{"compound": "LaAuS2", "space_group": "Pc, No. 7", "system": "neutral sulfur vacancy (VS) (next to 2 Au), cell size N_atoms = 32", "method": "DD-r2SCANH", "calculated largest gap near EF [eV]": 3.055, "calculated electronic gap between occupied and empty levels [eV]": 3.055}
{"compound": "(100)-oriented La3Co surface", "space_group": "Pnma, No. 62", "system": "slab thickness = 3.5 Å", "method": "PBEsol", "E_surf [J m⁻²]": 1.09}
{"compound": "(100)-oriented Na2TlPS4 surface", "space_group": "I-42m, No. 121", "system": "slab thickness = 3.5 Å", "method": "HISS+SOC", "calculated direct band gap [eV]": 2.970}
{"compound": "ScPd6Ge2", "space_group": "P-62m, No. 189", "method": "r2SCAN", "average DOS within approximately ±0.4 eV of the Fermi level [states/eV per atom]": 0.299, "Hill shear modulus [GPa]": 41.07, "isotropic Young's modulus in the Voigt–Reuss–Hill (VRH) scheme [GPa]": 112.9, "C11 [GPa]": 224.6, "C12 [GPa]": 151.4, "C13 [GPa]": 121.8}
{"compound": "Cd3Hg2STe4", "space_group": "P1, No. 1", "method": "rev-vdW-DF2", "calculated electronic gap between occupied and empty levels [eV]": 0.000}
{"compound": "ilmenite magnesium titanate", "system": "ruthenium atom occupying a titanium lattice site (RuTi), 1 out of 14", "method": "r2SCAN", "energy of substitution [eV]": 7.40}
{"compound": "Ba3LaSr4Zn2", "space_group": "Amm2, No. 38", "method": "PBEsol", "ΔHf [eV/atom]": -0.04}
{"compound": "Sr3Cu2Zn2As4", "space_group": "P-3m1, No. 164", "system": "mercury atom occupying a copper lattice site (HgCu), 1 out of 6", "method": "r2SCAN", "energy of substitution [eV]": 1.09}
{"compound": "Ag2SiS3", "space_group": "Cmc21", "system": "(100) surface, 5.7 Å film", "method": "LAK", "calculated direct band gap [eV]": 2.802}
{"compound": "(10-10)-oriented B8 aluminum phosphide surface", "system": "slab thickness = 15.5 Å", "method": "HSE06", "remark": "doubtful: it includes the strain energy of another functional's geometry", "E_surf [J m⁻²]": 1.17}
{"compound": "manganese aluminum", "space_group": "Pm-3m, No. 221", "system": "beryllium atom occupying a manganese lattice site (BeMn), with 12.5% beryllium", "method": "PBEsol", "average DOS within approximately ±0.4 eV of the Fermi level [states/eV per atom]": 0.893, "near-EF spin polarization [%]": -63.36, "total spin moment per cell [μB]": 12.65, "largest atomic spin magnetic moment [μB]": 2.321}
{"compound": "CaYRh4Ge4", "space_group": "Cmmm", "system": "Co substituting for Rh, 1 in 12", "method": "vdW-DF", "average DOS within approximately ±0.4 eV of the Fermi level [states/eV per atom]": 0.483}
{"compound": "Ba3SrTa2O9", "space_group": "P-3m1, No. 164", "system": "rubidium atom occupying a barium lattice site (RbBa) (12-fold site), with 16.7% rubidium", "method": "rev-vdW-DF2", "remark": "doubtful", "total spin moment per cell [μB]": 0.500, "largest atomic spin magnetic moment [μB]": 0.066}
{"compound": "paolovite (Pd2Sn)", "system": "tungsten atom occupying a tin lattice site (WSn), 1 out of 8", "method": "r2SCAN+SOC", "remark": "doubtful: it includes the strain energy of another functional's geometry", "energy of substitution [eV]": 2.98}
{"compound": "CoPtCuAl5", "system": "(110)-oriented film, ≈8 Å thick, Al → In substitution at the outermost Al sites", "method": "HSE06", "average DOS within approximately ±0.2 eV of the Fermi level [states/eV per atom]": 0.325}
{"compound": "Sr2RuGa3", "space_group": "P6_3/mmc, No. 194", "method": "r2SCAN", "ΔHf [eV/atom]": -0.41}